Simulation summary

Task: estimate the PBE+D3(BJ) result for BiCl3 (space group C2/m).
Answer: ⟨d⟩ from the Cl site to its 2 NNs 2.738 Å